Calculated properties

With rev-vdW-DF2//r2SCAN+rVV10, we obtain for 1-octanethiol adsorbed on a-SiO₂ slab with 4.1 surface OH per nm² (supercell area of 2.90 nm²) (remark: not checked against measurements; one patch of a glass that a learned potential made; the slab has a lower form) a molecular adsorption energy (negative if bound) of -1.00 eV.

With ωB97M-V//PBE0-D3(BJ), we obtain for the gas-phase reaction Ga(NEt2)3 → GaH(NEt2)2 + EtN=CHMe (remark: not checked against measurements) an activation enthalpy at 298 K (one step) of 164.0 kJ/mol, a Gibbs energy of activation at 298 K and 1 bar (one step) of 167 kJ/mol, a Gibbs energy of activation at 500 K and 1 bar (one step) of 169 kJ/mol and a Gibbs energy of activation at 700 K and 1 bar (one step) of 170 kJ/mol.

With PW6B95-D3(BJ)//ωB97X-D3(BJ), we obtain for the gas-phase addition MoO2Br2 + HCHO → Mo(HCOO)(OH)Br2 (remark: not checked against measurements) a transition-state enthalpy at 298 K (relative to the separated reactants, singlet path, step 1 of 2) of 70.5 kJ/mol.

Calculations on the Ti_{Si}–Hᵢ complex in beta-Si₃N₄ (charge -2, spin 1/2, about Cs symmetry, nucleus: Si with 4 N at 1.69 to 1.76 Å, 3.28 Å from the atom with the most spin, mean of 2 alike) with DD-PBE0 on HSE06 geometries yield a net spin on the atom (in its Voronoi cell) of 0.005 electrons.

Calculations on GaN (P63mc) with Zn on 2.78% of the Ga sites (1.2×10²¹ cm⁻³) (periodic array of neutral dopants, at the undoped r2SCAN lattice, no spin-orbit coupling) with LAK on r2SCAN geometries (remark: not checked against measurements; the mass is rough, as the band is strongly mixed) yield a band velocity relative to the undoped band's (corrected for the array's band folding, at the Fermi surface) of 0.94.

With HSE06 on r2SCAN geometries, we obtain for an O atom (bonded to 2 Ga and 1 Zn; 3.67 Å from the defect) at an O vacancy (charge +2; the missing O was bonded to 4 Ga; nearest metals Ga at 1.9 Å, Ga at 2.1 Å, Ga at 2.2 Å, Ga at 2.4 Å and Ga at 3.6 Å) in amorphous Ga-Zn oxide (Ga:Zn = 5:1) (remark: such values missed their lab check; a learned potential made the glass) a quadrupole coupling C_Q of ¹⁷O of 5.73 MHz.

With a collision-limit estimate on PBE0-D3(BJ), we obtain for the gas-phase reaction IrCp(C2H4)(CO) → IrCp(CO) + C2H4 (remark: not checked against measurements; a ground state's spin is unsure) a log10 of an upper bound on the high-pressure rate constant in s⁻¹ (200 °C) of -9.1, a log10 of an upper bound on the high-pressure rate constant in s⁻¹ (300 °C) of -4.2 and a log10 of an upper bound on the high-pressure rate constant in s⁻¹ (400 °C) of -0.8.

With r2SCAN+rVV10, we obtain for tetragonal (P42/nmc) HfO2 with Y on 6.25% of the cation sites and compensating vacancies on 1.56% of the O sites (clamped to the polar phase's (111) plane at -1% biaxial strain, in its own lowest orientation, one quasi-random Hf30Y2O63 cell) (remark: the tetragonal cell is distorted, and is tetragonal only on average) an effective coordination number of Y of 7.5, a mean bond length of Y of 2.305 Å, an effective coordination number of Hf of 6.7, a mean bond length of Hf of 2.134 Å, an effective coordination number of O of 3.4 and a mean bond length of O of 2.143 Å.

Calculations on gaseous InH3(py) (name: trihydrido(pyridine)indium) with CCSD(T)//ωB97X-D3(BJ) (remark: not checked against measurements) yield a vertical ionization energy of 9.28 eV, an adiabatic ionization energy (the cation is in loosely held pieces) of 7.49 eV, a vertical electron affinity of 0.11 eV, an adiabatic electron affinity of 0.59 eV and an anion vertical detachment energy of 0.78 eV.

With RPBE//rev-vdW-DF2, we obtain for N–O bond cleavage in adsorbed NO, leaving N* and O*, on Mo₅Si₃(110) with Si termination (remark: not checked against measurements) a reaction energy (each species adsorbed separately) of -2.61 eV.

Calculations on AlH(acac) adsorbed on Al-terminated θ-CuAl2(001) (acac: acetylacetonate) with rev-vdW-DF2 (remark: this method missed its lab check; the surface itself rearranges) yield a formation energy (against Al(s), CH4(g), H2O(g) and H2(g)) of 2.22 eV.

With r2SCAN+rVV10, we obtain for the Cu_n cluster (n = 2) on Si(100)-(2×1) precovered with one OH + H pair per dimer, all OH on a single side of the dimer row (most stable horizontal arrangement) (remark: an atom lies within the surface) a shortest Cu-Cu distance within the cluster of 2.26 Å, a shortest distance to a surface H atom of 1.72 Å, a net Bader charge on the cluster of 0.04 e, a net Hirshfeld spin moment on the cluster of 0.0 μB and an adhesion energy against the free cluster frozen in this shape (positive if bound) of 2.92 eV.

With one-shot HSE06 on r2SCAN+rVV10 orbitals and geometries, we obtain for a free-standing (100) film of 3 cation layers cut from body-centred tetragonal (P42/mnm) AlN (indices based on a 5.3 × 5.3 × 3.1 Å unit cell, bare surfaces) (remark: this method missed its lab check; the k-mesh can miss a band edge) an ionisation energy (from the bulk band edge, mean of both faces) of 6.67 eV.

Calculations on Ni(111) with adsorbed CH₂CH with rev-vdW-DF2 (remark: this method missed its lab check) yield a formation energy (against CH4(g) and H2(g)) of 1.82 eV.

With LC-ωPBE-D3(BJ)/SMD//B3LYP-D4, we obtain for the Si(NHSiH₃)(NH₂)₂-NH₂ + H₃PO₄ reaction in water (Si–N bond breaking, silicon nitride cluster model) (associative attack at 1 molar etchant, with 3 more water molecules included explicitly) (remark: this method missed its lab check; in ωB97M-V/SMD it lies below a neighboring minimum, so is no barrier from that side) a Gibbs energy of the second transition state relative to the separated reactants (2 H transfers, 25 °C) of -28.0 kJ/mol.

With r2SCAN + transition-state theory with r2SCAN vibrations, we obtain for VSi₂ (P6₂22, hexagonal) (0.2 at% Si above stoichiometry) (remark: this method missed its lab check on diffusion in compounds; leaves out a mechanism that could be faster; a lower path may exist) a Arrhenius activation energy at 300 °C of the net-transport (not tracer) diffusivity of Si (in the basal plane) of 3.83 eV, a log10 of the net-transport (not tracer) diffusivity of Si in cm²/s at 100 °C (in the basal plane) of -51.2, a log10 of the net-transport (not tracer) diffusivity of Si in cm²/s at 300 °C (in the basal plane) of -33.2, a log10 of the net-transport (not tracer) diffusivity of Si in cm²/s at 400 °C (in the basal plane) of -28.2, a prefactor of the net-transport (not tracer) diffusivity of Si (in the basal plane) of 3 cm²/s and an activation volume of the net-transport (not tracer) diffusivity of Si (in the basal plane) of 1.42 atomic volumes.

Calculations on thermal AB-cycle ALD of NiSi₂ (A = Ni(PF₃)₄, B = SiH₃Cl) on Si-terminated NiSi₂(111) (doses: 10 Pa for 2 s then 100 Pa for 10 s, with 5 s purges) with a mean-field microkinetic model on r2SCAN+rVV10//rev-vdW-DF2 (worse than guessing on published processes) (remark: this model missed its lab check; no growth of NiSi2; that may be false, as this functional puts deposition too far uphill) yield a net Ni growth per cycle (400 °C) of 0.00 atoms/nm² and a net Si growth per cycle (400 °C) of 0.00 atoms/nm².

Calculations on Os_{C} in diamond (C) (M_tot = 0 μ_B at q = 0, M_tot = 1 μ_B at q = -1) with DD-r2SCAN (remark: such barriers missed their lab check, and real ones can be far lower) yield a Marcus capture barrier (electron capture at charge 0) of 0.00 eV.

With r²SCAN, we obtain for Cu(310) surface (Fm-3m, cubic) (slab thickness 15.8 Å, relaxed 1×1 surface cell, interlayer spacing at the cut 0.56 Å, Cu at a depth of 0.50 Å from the outermost atom) an outward displacement from the bulk site of -0.07 Å, a lateral displacement from the bulk site of 0.00 Å, a Bader charge of -0.02 e and a shortest Cu-Cu distance of 2.473 Å.

With PBEsol, we obtain for Mg-Hf co-doped wurtzite AlN with 16.7% Mg and 16.7% Hf on the cation sites ((0001)-oriented film at -3% biaxial strain, single Al₃₂Mg₈Hf₈N₄₈ special quasirandom structure) (remark: not checked against measurements) a longitudinal sound speed along c at open circuit of 7.96 km/s.

With r2SCAN+rVV10, we obtain for the reaction O-H* + HfCp2Cl2 → O-Hf(C5H5)Cl2* + CpH (HfCp2Cl2 = dichlorobis(cyclopentadienyl)hafnium) at a full inhibitor layer of bis(dimethylamino)dimethylsilane (bound by SiMe2(NMe2)2 + H* → SiC4H12N* + C2H7N; 1.7 per nm²), less one molecule per cell, on a-HfO₂ slab with 6.7 surface OH per nm² (supercell area of 1.19 nm²) (remark: not checked against measurements; from a constrained structure, not a true saddle; one patch of a glass that a learned potential made) a transition-state energy (relative to the separated reactants) of 0.90 eV, an activation barrier (from the adsorbed state) of 2.22 eV and a shift of the transition-state energy by the inhibitor (inhibited less uninhibited surface, each at its best site) of 1.61 eV.

With r²SCAN, we obtain for cleavage through a sheet of Si on Ru sites in the (0001) plane of Ru (P6₃/mmc, hexagonal) (Si areal density 3.95 nm⁻², i.e. 1 per 4 in-plane primitive cells, uncharged cell, interlayer spacing 2.13 Å at the cut) (remark: not checked against measurements) a change in the rigid work of separation per Si atom (from the pure crystal's) of -1.15 eV, a peak traction (in rigid separation) of 36.5 GPa and a relative change in the peak traction (from the pure crystal's) of -7.9 %.

With HSE06, we obtain for N_{O} in InGaZnO₄ (P2/m, monoclinic) (Ga and Zn ordered in rows, charge +1, spin 1, on the O site with 2 Ga and 2 Zn at a mean 1.99 Å, about Cs symmetry, nucleus: O with 2 Ga at 1.88 to 1.94 Å and 1 Zn at 2.05 Å, 2.83 Å from the atom with the most spin, mean of 2 alike) (remark: this charge is never the stable one) an isotropic ¹⁷O hyperfine coupling a of -6.38 MHz, an axial ¹⁷O hyperfine coupling b (A∥ = a + 2b) of -4.88 MHz, a net spin on the atom (in its Voronoi cell) of 0.056 electrons, a net s spin on the atom (in its PAW sphere) of 0.002 electrons and a net p spin on the atom (in its PAW sphere) of 0.051 electrons.

With scalar-relativistic MP2, we obtain for an isolated neutral Ni–Kr atom pair (energy: CM frame, scattering: classical, potential: repulsive part, state: lowest found) (remark: not checked against measurements; less sure, as one determinant describes the pair poorly; far from CCSD(T), as second order isn't enough) a momentum-transfer cross section (at 100 eV) of 3.67 Å², a momentum-transfer cross section (at 300 eV) of 2.35 Å², a momentum-transfer cross section (at 1000 eV) of 1.33 Å² and a momentum-transfer cross section (at 3000 eV) of 0.678 Å².

With RPBE//rev-vdW-DF2, we obtain for the reaction Rh(hfac)* → Rh(CF3C(O)CC(CF3)O)* + H* on Rh(111) (hfac: hexafluoroacetylacetonate) (remark: this method puts whole depositions too far uphill) a reaction energy (each species adsorbed separately) of 0.07 eV.

With HSE06 on r2SCAN geometries, we obtain for an O atom (of a hydroxyl; neighbours Zn at 1.94 Å (which has 5 O), In at 2.11 Å (5 O); H at 1.017 Å; 1.02 Å from the defect) at interstitial H (charge +1; as a hydroxyl; nearest metals Zn at 2.3 Å, In at 2.4 Å, Ga at 2.5 Å, Zn at 2.7 Å and In at 3.0 Å) in amorphous phase of In-Ga-Zn-O with 4:2:3 cation stoichiometry (remark: such values missed their lab check; a learned potential made the glass; includes a lasting rearrangement of the glass) a quadrupole coupling C_Q of ¹⁷O of 4.58 MHz and a field-gradient asymmetry η of 0.15.

Calculations on LuPtAl (Pnma, orthorhombic) (at the r2SCAN equilibrium geometry, lattice constants ordered b < a < c) with r²SCAN yield a mean Fermi velocity of 5.79 ×10⁵ m/s.

With r2SCAN+rVV10, we obtain for wurtzite Al₀.₆₇Sc₀.₃₃N with 2.08% Ca on the cation sublattice and 2.08% O on the anion sublattice (fully relaxed, single Al₃₁Sc₁₆CaN₄₇O SQS) a mean Bader charge of Al of 2.49 e, a mean Bader charge of Sc of 1.88 e, a mean Bader charge of Ca of 1.44 e, a mean Bader charge of N of -2.28 e and a mean Bader charge of O of -1.55 e.

Calculations on an O atom (bonded to 1 In, 1 Ga and 1 Zn; 3.53 Å from the defect) at interstitial H (charge +1; as a hydroxyl; nearest metals Zn at 2.4 Å, In at 2.5 Å, In at 2.7 Å, Ga at 3.0 Å and In at 3.0 Å) in amorphous In-Ga-Zn oxide (In:Ga:Zn = 3:1:2) with HSE06 on r2SCAN geometries (remark: such values missed their lab check; a learned potential made the glass) yield a quadrupole coupling C_Q of ¹⁷O of 4.90 MHz.

With PBE0-D3(BJ)/SMD//B3LYP-D4 with no outer waters, we obtain for the aqueous conversion of [Ga(C3H5NO2S)(H2O)3]⁺ (octahedral, singlet, ligand bound by 1 amine N, 1 carboxyl O and 1 thiol S) to [Ga(C3H6NO2S)(OH)(H2O)2]⁺ (trigonal bipyramidal, singlet, ligand bound by 1 carboxyl O and 1 thiol S, protonated at amine N) (balanced by liquid water; ligand, in any protonation state: L-cysteinate) (remark: not checked against measurements) a standard Gibbs energy change at 25 °C of 7.4 kJ/mol.

Calculations on the reaction Mo(NH2)F5* → Mo(NH2)F4* + F* on Mo/N-terminated β-Mo2N(001) with harmonic transition-state theory on r2SCAN+rVV10//rev-vdW-DF2 (remark: the same calculation in rev-vdW-DF2 missed its lab check on barriers; may include the slab's own magnetism) yield a log10 of the forward rate constant in s⁻¹ (200 °C) of 7.6, a log10 of the forward rate constant in s⁻¹ (300 °C) of 8.4, a log10 of the forward rate constant in s⁻¹ (400 °C) of 9.0 and a log10 of the backward rate constant in s⁻¹ (300 °C, per site at unit coverages) of -11.0.

With r2SCAN + Landauer transport, we obtain for the fcc Cu(111) / one sheet of 2H-MoS2 / fcc Cu(111) junction (listed from the bottom up, matched at 19:12:19 surface cells, strained by up to 0.1%, each crystal's close-packed rows turned from the last one's by 7° then 7°, the two leads twinned, taking the sheet's zigzag rows) (remark: this method missed its lab check on sharp joins of pure metals; an idealized interface) a specific resistance of 2.29 fΩ m², a mean electron reflection probability of 72.0 % and a Landauer conductance per area of 0.3148 ×10¹⁵ S/m².